Calculated properties

| Formula | Symmetry | Case | Functional | Remark | Result |
|---|---|---|---|---|---|
| cubic C | No. 227 | Al_C-O_C complex, charge 0, spin 1/2, about Cs symmetry, nucleus: C with 3 C at 1.48 to 1.50 Å, with the most spin | HSE06 | - | ¹³C hyperfine A-tensor eigenvalue closest to zero 68.3 MHz; intermediate-magnitude principal value of the ¹³C hyperfine tensor 68.9 MHz; A(¹³C) principal value (largest in magnitude) 302 MHz; core polarisation term of the ¹³C isotropic HFCC -93.2 MHz |
| sphalerite (SZn) | - | V_S, charge -2, atom: Zn with 1 Zn at 2.41 Å and 3 S at 2.44 to 2.72 Å, 1.9 Å from the defect | PBEsol ΔSCF on r²SCAN geometries | such values missed their lab check, which had only other elements | Zn 2p core-level shift (CLS) referenced to the ideal bulk crystal -1.35 eV |
| aqueous conversion of [Cr(C2H8NO)(OH)(H2O)4]³⁺ (octahedral, quartet, ligand bound by 1 alcohol OH, protonated at amine N and coordinated alcohol O) to [Cr(C2H7NO)(H2O)5]³⁺ (octahedral, quartet, ligand bound by 1 alcohol O, protonated at amine N) | - | balanced by liquid water; ligand, in any protonation state: ethanolamine | ωB97M-V/SMD//B3LYP-D4 with 12 explicit outer waters and a learned potential's vibrations | not checked against measurements; unsure by about 10 kJ/mol | ΔG° at 25 °C 4.0 kJ mol⁻¹ |
| perovskite cell of 8 SrZrO3 units with 4 of its zirconium atoms replaced by hafnium | - | single SQS realization in space group P-1, no external stress, a ≤ b ≤ c in the pseudocubic frame | PBEsol | the same calculation in r2SCAN+rVV10 missed its lab check | soft TO mode frequency for E ∥ a 128 cm^-1; ω_soft (E ∥ b) 195 cm^-1; soft-mode frequency along the c axis 139 cm^-1; fraction of the a-axis ionic permittivity due to the soft mode 0.10; soft-mode fraction of the ionic dielectric constant along b 0.13; soft-mode share of the c-axis lattice permittivity 0.12 |
| monoclinic HfO2 | P21/c | C on O's site next to interstitial Cu, charge 0, spin 1/2, on the O site with 4 Hf at a mean 2.20 Å, about C1 symmetry, nucleus: Hf with 6 O at 2.04 to 2.25 Å and 1 C at 2.33 Å, 2.33 Å from the atom with the most spin | DD-PBE0 on HSE06 geometries | hardly checked against measurements for such a metal; the isotropic part lacks core polarization | ¹⁷⁷Hf isotropic hyperfine parameter a_iso 92.1 MHz; ¹⁷⁷Hf anisotropic hyperfine parameter b (A∥ = a + 2b) 13.6 MHz |
| gaseous BCl(NEt2) | - | name: chloro(diethylamido)boron | G0W0@ωB97X-D3(BJ)//ωB97X-D3(BJ) | not checked against measurements | IE of occupied level 1, numbered from the top with degenerate levels merged 8.0 eV; IE of occupied level 2, numbered from the top with degenerate levels merged 9.7 eV; IE of occupied level 3, numbered from the top with degenerate levels merged 11.8 eV; IE of occupied level 4, numbered from the top with degenerate levels merged 12.2 eV; IE of occupied level 5, numbered from the top with degenerate levels merged 12.3 eV; IE of occupied level 6, numbered from the top with degenerate levels merged 12.7 eV |
| amorphous InGaZnO4 (cooled at 3 K/ps) | - | Zn atom (with a share of the trapped electrons; neighbours O at 1.94, 2.08 and 2.32 Å; H at 1.75 Å; nearest metal Ga at 2.53 Å; 1.33 Å from the defect) at an O vacancy holding one H (charge -1; as H on metal; the missing O was bonded to 1 In, 1 Ga and 2 Zn; nearest metals Zn at 1.3 Å, Ga at 1.9 Å, Zn at 1.9 Å, In at 2.6 Å and Ga at 3.2 Å) | r2SCAN | such values missed their lab check; a learned potential made the glass; it may ionize in a larger cell; metals trap two of the electrons, and in HSE06 such forms are almost never as stable as charge +1 | ⁶⁷Zn C_Q -23.0 MHz; ηQ 0.32 |
| a regular Si atom (as a self-trapping site) near the interface of SiO2 on Si(110) | - | 4.0 Å into the amorphous SiO2 from interface 2, at a site bonded to 4 O | r2SCAN | one site in one model; shallow levels aren't counted | q for all EF within the Si band gap 0.00 e |
| HfSiO4 | I41/amd | Si on Hf's site next to interstitial H, charge 0, spin 1/2, about C1 symmetry, nucleus: Hf with 8 O at 2.07 to 2.27 Å, 6.97 Å from the atom with the most spin | DD-PBE0 on HSE06 geometries | this charge is never the stable one; the isotropic part lacks core polarization | ¹⁷⁷Hf isotropic hyperfine parameter a_iso 1.92 MHz; ¹⁷⁷Hf anisotropic hyperfine parameter b (A∥ = a + 2b) 0.12 MHz |
| a-In-Zn-O (cation ratio In:Zn = 1:2) | - | O atom (bonded to 1 In and 3 Zn; 3.81 Å from the defect) at interstitial H (charge -1; as a hydroxyl; nearest metals Zn at 2.5 Å, In at 2.8 Å, Zn at 2.9 Å, Zn at 3.1 Å and In at 3.1 Å) | LAK on r²SCAN geometries | such values missed their lab check; a learned potential made the glass; it may ionize in a larger cell; metals trap two of the electrons, and in HSE06 such forms are almost never as stable as charge +1 | electric quadrupole coupling constant C_Q of the O-17 nucleus 3.60 MHz |
| the reaction Ir(EtCp)* → Ir* + (EtCp)* on Ir(100) | - | - | optB88-vdW//rev-vdW-DF2 | this method puts whole depositions too far uphill | reaction energy relative to isolated adsorbed species, without coadsorbate interactions 0.02 eV |
| thermal atomic layer deposition of ScSi on the Sc/Si-terminated ScSi(010) surface (axes c < a < b) using ScBr3 followed by SiH3CH3 | - | doses: 10 Pa for 2 s then 100 Pa for 10 s, with 5 s purges | a mean-field microkinetic model on r²SCAN+rVV10//rev-vdW-DF2 (worse than guessing on published processes) | this model missed its lab check; the model has no silicide that is richer in Si; no growth of ScSi; that may be false, as this functional puts deposition too far uphill | net Sc deposition per ALD cycle at 100 °C 0.00 atoms/nm²; net Sc deposition per ALD cycle at 200 °C 0.00 atoms/nm²; net Sc deposition per ALD cycle at 300 °C 0.00 atoms/nm²; net Sc deposition per ALD cycle at 400 °C 0.00 atoms/nm² |
| bare rutile SnO2(110) | - | reaction Sn(OiPr)* + iPrOH(g) → Sn(OiPr)2* + H* (on O) at a top Sn atom (originally bonded to 5 O), 1.29 nm² cell | RPBE//r²SCAN+rVV10 | not checked against measurements; a state may be metastable; sensitive to the slab's thickness | reaction energy of the ligand's uptake 0.49 eV |
| the gas-phase dissociative electron attachment e⁻ + MnCp(CO)(PF3) → Mn(CO)(PF3)⁻ + Cp | - | - | r²SCAN-D4//ωB97X-D3(BJ) | not checked against measurements; the double hybrid and the other functionals disagree; a ground state's spin is unsure | thermodynamic threshold (T = 0 K) 2.63 eV |
| Ni(PF3)4* ⟶ Ni(PF3)3* + PF3* on Ni/Si-terminated NiSi(111) with a prior PF3 areal density of 1.9 per nm² | - | periodic surface cell of 1.54 square nanometres | rev-vdW-DF2 | this method missed its lab check on clean surfaces' barriers | forward activation barrier from the adsorbed reactant 1.05 eV; ETS − E(gas-phase reactant) 0.37 eV |
| cubic BN | No. 216 | S_N-V_N complex, charge +1, spin 1/2, about Cs symmetry, nucleus: B with 3 N at 1.50 to 1.55 Å, with the most spin, mean of 2 alike | HSE06 | a lower, rearranged state exists; in a test radical the isotropic part was over 25% off the all-electron value | smallest-magnitude principal value of the ¹¹B hyperfine tensor 80.3 MHz; intermediate-magnitude principal value of the ¹¹B hyperfine tensor 82.1 MHz; boron-11 HFC principal value (largest in magnitude) 132 MHz; core spin-polarisation contribution to the ¹¹B Fermi contact term -21.3 MHz |
| the reaction CO* → C* + O* on Ru(0001) precovered with 11.8 F per nm² | - | 1.02 nm² cell | harmonic transition-state theory on optB88-vdW//rev-vdW-DF2 | the same calculation in rev-vdW-DF2 missed its lab check on clean surfaces' barriers; the barrier may be far too high, as the path may not begin at the reactant's lowest pose | log10 k_fwd (s⁻¹) at 200 °C -27.7; log10 k_fwd (s⁻¹) at 300 °C -20.8; log10 k_fwd (s⁻¹) at 400 °C -15.9; base-10 logarithm of the per-site reverse rate constant in s⁻¹ at 300 °C and unit coverages -3.2; log10 of the reactive sticking coefficient at 300 °C, neglecting site blocking by the layer -24.8 |
| GaN | - | In_Ga-V_N complex, charge +2, spin 1/2, about Cs symmetry, nucleus: Ga with 4 N at 1.94 to 1.95 Å, 3.29 Å from the atom with the most spin, mean of 2 alike | DD-PBE0 on HSE06 geometries | the sign means little, as η is near 1 | ⁶⁹Ga quadrupolar coupling constant CQ 5.34 MHz |
| vacant Ge site near the interface between a SiO2 layer and the underlying Si0.5Ge0.5(001) held at the in-plane lattice constant of Si | - | 6.2 Å into the Si0.5Ge0.5 from interface 2, site bonded to 2 Ge and 2 Si, Fermi level set to the Si0.5Ge0.5 valence-band maximum, relative to Ge | r2SCAN | one site in one model; a nearby site is lower; a lower state of another sort isn't counted; not checked against measurements | formation energy (q = -3) 4.42 eV |
| amorphous 5:1:3 indium-gallium-zinc oxide | - | O atom (bonded to 3 In and 1 Zn; 3.57 Å from the defect) at interstitial H (charge -1; as H on metal; nearest metals In at 1.8 Å, In at 1.9 Å, Zn at 2.8 Å, Ga at 2.9 Å and Zn at 3.2 Å) | r2SCAN | such values missed their lab check; a learned potential made the glass; usually not the lowest form at this charge | electric quadrupole coupling constant C_Q of the O-17 nucleus 1.28 MHz; ηQ 0.53 |
| bare Cu(111) | - | one impact of a neutral 5 eV Cl atom, incident along the normal, on a line that passes 0.71 Å from Cu at the top and 1.90 Å from Cu at the top, slab at 0 K, depths below the host's highest atom, negative above it | r²SCAN molecular dynamics | one trajectory, not a mean | distance from the impinging particle to its closest neighbor after 1.3 fs of simulation time 3.30 Å; distance from the impinging particle to its closest neighbor after 11.4 fs of simulation time 2.68 Å; distance from the impinging particle to its closest neighbor after 21 fs of simulation time 2.06 Å; distance from the impinging particle to its closest neighbor after 31.9 fs of simulation time 1.60 Å; distance from the impinging particle to its closest neighbor after 34.1 fs of simulation time 1.62 Å; distance from the impinging particle to its closest neighbor after 53.8 fs of simulation time 2.05 Å |
| gaseous Mo(iPr)Cl5 | - | name: pentachloro(isopropyl)molybdenum | binary-encounter-Bethe (BEB) theory on G0W0 levels//ωB97X-D3(BJ) | not checked against measurements | peak value of the total electron ionisation cross-section Q_ion 31.9 Å²; electron kinetic energy at the ionisation cross-section peak (E_peak) 68 eV |
| amorphous 2:3:1 indium-gallium-zinc oxide | - | O atom (bonded to 2 In and 2 Ga at 1.89 to 2.42 Å), no defects, quench #5 | r2SCAN | such values missed their lab check; a learned potential made the glass | electric quadrupole coupling constant C_Q of the O-17 nucleus -3.65 MHz; ηQ 0.75 |
| a-In-Zn-O (cation ratio In:Zn = 1:1) | - | O atom (neighbours Zn at 2.04 Å (which has 4 O), Zn at 2.05 Å (4 O), Zn at 2.07 Å (4 O), In at 2.07 Å (4 O); 2.31 Å from the defect) at an O vacancy (charge +2; the missing O was bonded to 2 In and 2 Zn; nearest metals In at 2.1 Å, In at 2.2 Å, Zn at 2.4 Å, Zn at 2.7 Å and Zn at 3.3 Å), broadening of 1 eV, energy axis shifted so the ZnO peak matches experiment | LAK with a full core hole on r²SCAN geometries | not checked against measurements; a learned potential made the glass | maximum cross-section σ_max of the 1st of 3 O K-edge absorption peaks 0.99 Mb; O K-edge XAS peak cross-section (peak 2 of 3) 0.64 Mb; photoabsorption cross-section σ at the 3rd of 3 O K-edge peaks 0.40 Mb |